First-principles data

CoFeSn2 (space group P2/m) by DFT-r2SCAN -> bulk modulus B0 107 GPa
Ba4Ga3O18Pb2Ta3 (space group Imm2) by DFT-r2SCAN -> bulk modulus B0 165 GPa